Task: estimate the r2SCAN result for KAsF4 (C2) (+0.75% biaxial strain in the (001) plane).
Answer: volume 17 Å³ per atom